Computed values

Compound	Space group	Method	Electronic DOS at the Fermi energy [per eV per atom]
YMg2Cu9	P63/mmc	r2SCAN meta-GGA	0.39